Calculated properties

With r²SCAN, we obtain for Ti4Ga5Al (space group P4/m) a mean interband ε2 from 800 to 2500 nm of 32.
Calculations on YNiAuSi2 (space group I-4m2) with r²SCAN yield a mean interband ε2 from 800 to 2500 nm of 22.